Simulation summary

wurtzite InAs in P63mc, +2% biaxial strain in the (0001) plane by DFT (PBE) -> lowest zone-center optical phonon frequency (negative if imaginary) 42.13 cm⁻¹
Ga2AlNP2 in Imm2 by PET-OMat-S (machine-learned potential) -> lowest zone-center optical phonon frequency (negative if imaginary) 94.22 cm⁻¹
Mg2ZnO3 in P-3m1, -1% biaxial strain in the (11-20) plane by DFT (PBEsol) -> lowest zone-center optical phonon frequency (negative if imaginary) 144.4 cm⁻¹, average electronic part of the relative permittivity 3.693
wurtzite BeO by r2SCAN meta-GGA -> lowest zone-center optical phonon frequency (negative if imaginary) 339.0 cm⁻¹
HgMgCl₂Br₂ in Cm by PET-OMat-S+D3(BJ) (machine-learned potential) -> lowest zone-center optical phonon frequency (negative if imaginary) 48.66 cm⁻¹
Pt2Mo-type Ni₂V, uniaxial [100] strain of +2% by r2SCAN meta-GGA -> lowest zone-center optical phonon frequency (negative if imaginary) 193.5 cm⁻¹
InB2Sb3 in Imm2 by PET-MAD-S 1.6 (machine-learned potential) -> lowest zone-center optical phonon frequency (negative if imaginary) 64.57 cm⁻¹
SiGeO₄ in Cmmm, using the TiGeO₄ cell parameters by DFT (PBE) -> lowest zone-center optical phonon frequency (negative if imaginary) 89.15 cm⁻¹
Al₆NbTa in Cmmm by WC -> lowest zone-center optical phonon frequency (negative if imaginary) 145.1 cm⁻¹
GaCaLiP₂ in I-4m2 by PET-OMat-S (machine-learned potential) -> lowest zone-center optical phonon frequency (negative if imaginary) 77.03 cm⁻¹
CaRuO3 in Cmcm by DFT (PBEsol) -> lowest zone-center optical phonon frequency (negative if imaginary) 90.41 cm⁻¹
monoclinic InSe by PET-MAD-S 1.6+D3(BJ) (machine-learned potential) -> lowest zone-center optical phonon frequency (negative if imaginary) 57.18 cm⁻¹